Calculated properties

the Ti2CoCu (110) surface (P4mm) (6.4 Å film) was studied in PBEsol, where its work function equals 4.33 eV.